DFT results

orthorhombic O₆SnSr₂Zr (space group Pmm2) by HISS => average electron effective mass 0.38 m₀
NbZr2SiC4 (space group P3m1) by HSE (remark: doubtful: it includes the strain energy of another functional's geometry) => formation enthalpy -0.1 eV per atom